Ni₄InSb in P6̄m2, (112̄0) facet, d_slab = 4.2 Å by GGA-PBE (remark: doubtful: it includes the strain energy of another functional's geometry) -> surface energy 0.8 J/m2
Zn5Se3Te2 in Imm2, (100) surface, 6.2 Å film by GGA-PBEsol -> electron affinity 3.8 eV